Calculated properties

AM05 run on Mg4LaAg (P4/mmm) (remark: doubtful) finished: density of states within about 0.2 eV of the Fermi level = 0.566 states/eV per atom